At the SCAN level, NaCl-type LaN shows a formation energy from the elements of -1.5 eV atom⁻¹. In experiments on LaN (Fm-3m), the formation enthalpy is -302 kJ/mol, or -1.57 eV/atom (rock salt).
At the RPA level, hexagonal P4O10 (space group R3c) (on the r2SCAN+rVV10 structure) shows a formation energy from the elements of -2.0 eV atom⁻¹. Measurements on it find a formation enthalpy of -713.2 kcal/mol (hexagonal (H form), 298 K).